First-principles data

According to HSE06 on r2SCAN+rVV10 geometries, the tetragonal (P42/nmc) phase of Hf₀.₅Zr₀.₅O₂ doped with La on 12.5% of cation sites, with 3.12% of the O sites vacant for charge compensation (in-plane cell vectors of the polar phase's (111) plane scaled by 0% biaxial strain, own orientation of lowest energy, one special quasi-random Hf₁₄Zr₁₄La₄O₆₂ cell) (remark: not checked against measurements; the tetragonal cell is distorted, and is tetragonal only on average) has a ΔE_HOMO relative to the polar Pca2_1 film, aligned at the anions of -0.04 eV and a CBM position referenced to the CBM of the polar Pca21 film, using anion alignment of 0.16 eV.

At the r2SCAN+rVV10 level, the band of the Si-N stretch of NH2 bonded to Hf and Si (the lower in wavenumber of 2 such; one mode per cell) at the reacting site after the step N-H* + N-Hf(NH2)3* → (N)2Hf(NH2)2* + NH3 (earlier: HfCl4 binds at N-H and loses Cl as HCl, then NH3 replaces the grafted group's Cl with NH2, releasing HCl (three times)) on β-Si3N4(0001) with 6.0 NH2 and 6.0 NH per nm² (1.5 nm² cell) (remark: not checked against measurements; the product may have lower forms) shows an infrared intensity I_⊥ (per cell, field perpendicular to the surface plane) of 19 km/mol.

According to r2SCAN+rVV10, the reaction N-H* + WF6 → N-WF5* + HF (first ligand exchange) on GaN(101̄0) slab whose top Ga atoms each carry one NH₂ and whose top N atoms each carry one H (0.99 nm² supercell) has an energy of the slab's highest occupied state with respect to vacuum prior to reaction of -5.08 eV and a slab LUMO energy relative to vacuum before the reaction step of -2.52 eV.

According to r2SCAN, an O atom (bonded to 3 Ga and 1 Zn; 3.14 Å from the defect) at an O vacancy holding one H (charge -1; as H on metal; the missing O was bonded to 3 Ga; nearest metals Ga at 1.2 Å, Ga at 1.8 Å, Ga at 2.8 Å, Ga at 2.9 Å and Zn at 3.5 Å) in amorphous ternary oxide containing gallium and zinc in a mole ratio of 2 to 1 (remark: such values missed their lab check; a learned potential made the glass; metals trap two of the electrons; the sign means little, as η is near 1) has a ¹⁷O quadrupolar coupling constant C_Q of 2.89 MHz and an electric field gradient asymmetry parameter of 0.95.

At the r2SCAN+rVV10 level, the band of the rock of GeH2 bonded to two Ge (mixed with the rock of GeH3 bonded to Ge; one mode per cell) at the reacting site after the step Ge2H6(g) → Ge2H5* + H* (at the two atoms of one dimer (bare Ge and bare Ge)) on H/Si(001)-(2×1) (fully covered apart from the reacting sites) (cell area 2.4 nm²) (remark: the product may have lower forms) shows a relative contribution of the named vibration to the band of 76 %.

According to r2SCAN, a complex of a vacant S site and substitutional Na on the Zn site in zinc-blende ZnS (charge +1, atom: Zn with 3 S at 2.24 to 2.25 Å, 3.0 Å from the defect) has a ground-state Bader charge of Zn of 0.89 e and a change in Zn Bader charge relative to the perfect crystal of -0.05 e.

According to rev-vdW-DF2, the band of the symmetric N-C stretch of CH3 bonded to N (one mode per cell) at the reacting site before the step NMe2* + H* → HNMe2 (earlier: HNMe2 dissociates at a bond to H) on uncovered (111) face of iridium (cell area 1.0 nm²) (remark: not checked against measurements) has an infrared intensity I_⊥ (per cell, field perpendicular to the surface plane) of 5.4 km/mol.

According to DD-PBE0 on HSE06 geometries, Ta on Zr's site next to interstitial O in monoclinic ZrO2 (space group P21/c) (charge 0, spin 1/2, about C1 symmetry, nucleus: Ta with 7 O at 1.94 to 2.31 Å, part of the defect, 3.73 Å from the atom with the most spin) (remark: this charge is never the stable one) has a spin-up minus spin-down electron count in the atom's Voronoi cell of -0.001 electrons.